Simulation summary

crystal	symmetry	functional	result
TiVSnC	P3̄m1	r²SCAN	Re(ε) at 633 nm 2.3; optical dielectric constant (imaginary part, 633 nm) 15
C7H12NO5P	P-1	r²SCAN+rVV10	CBM effective mass 4.10 m0
Pd₉SnSb₂	P4/mmm	r²SCAN	shear modulus 48.2 GPa; E 131 GPa; ν 0.36; mass per unit volume 11.3 g/cm^3; bulk modulus 161 GPa; A^U 0.12
MnSbO₂At	P2₁/m	r²SCAN+rVV10	number of electrons in occupied 3d states per Mn atom 5.3; band center ε_3d − E_VBM of occupied Mn states -2.71 eV; number of electrons in occupied 5s states per Sb atom 1.6; band center ε_5s − E_VBM of occupied Sb states -7.84 eV; number of electrons in occupied 5p states per Sb atom 1.6; band center ε_5p − E_VBM of occupied Sb states -5.10 eV
Li₂CaMg₂Si₂	R3̄m	r²SCAN	Eg (r2SCAN, no SOC) 0.05 eV
NaIn₂NpCl₆	C2/m	r²SCAN+rVV10	density of states effective mass for electrons 1.6 m0; effective conduction band density of states (300 K) 5.1e+19 cm⁻³; energy offset of the next same-spin conduction band 0.06 eV; ΔE from CBM to opposite-spin CBM 0.03 eV; hole effective mass 35 m0; m*_DOS,h 13 m0
MnSn₂SbTe₅	Cmc2₁	r²SCAN+rVV10	max. atomic-sphere spin moment ms 3.88 μB; energy change from the most favourable altermagnetic order to the most favourable competing order -38 meV per magnetic atom
beta-rhenium(IV) chloride	-	r²SCAN+rVV10	energy above the convex hull 0.0 meV/atom; atomisation energy per atom 3.55 eV per atom; mass per unit volume 4.59 g/cm^3; formation energy E_f calculated with spin–orbit coupling (SOC) -0.884 eV per atom
Ra2ScIrO6	Fm-3m	r²SCAN	small-sphere absorption in water over the 400–700 nm range 11 μm²/μm³; small-sphere absorption in water over the 700–1350 nm range 1.1 μm²/μm³
K6SnI8	Fm-3m	r²SCAN+rVV10	bandgap pressure coefficient αP -53.1 meV/GPa; calculated band gap volume deformation potential 0.63 eV; calculated slope of the minimum direct gap vs. ln(V/V0) 0.25 eV; bulk modulus 11.9 GPa
chromic anhydride	Amm2	r²SCAN+rVV10	average Bader charge of Cr 2.18 e; average Bader charge of O -0.73 e
K₆PbI₈	Fm3̄m	r²SCAN+rVV10 shifted to the HSE06 gap	RI (long-wavelength limit) 1.83; electronic contribution to the dielectric constant 3.36; RI at 589 nm 1.90; Abbe's number 18; energy at which direct absorption first reaches 1 per micrometre 4.33 eV; calculated E_onset − Eg 0.10 eV
LiCdNbO₄	Cmcm	r²SCAN	volume 13.2 Å^3/atom
RbNa₂NbBr₈	P1̄	r²SCAN+rVV10	average Bader charge of Rb 0.88 e; average Bader charge of Na 0.87 e; average Bader charge of Nb 2.17 e; average Bader charge of Br -0.60 e
CrMnIrGa	F4̄3m	r²SCAN	Bader volume averaged over Cr sites 11.2 Å3; Bader volume averaged over Mn sites 10.8 Å3; Bader volume averaged over Ir sites 21.0 Å3; Bader volume averaged over Ga sites 12.2 Å3
Ag₂AuAsTe₄	P2/m	r²SCAN+rVV10	Re(ε) at 633 nm -8.6; optical dielectric constant (imaginary part, 633 nm) 38